DFT results

spinel copper cobalt sulfide by r²SCAN → formation energy -0.52 eV per atom
KPbBr3 (potassium lead tribromide) (Cmcm) by HSEsol → theoretical least direct gap 4.37 eV, density 4.86 g/cm³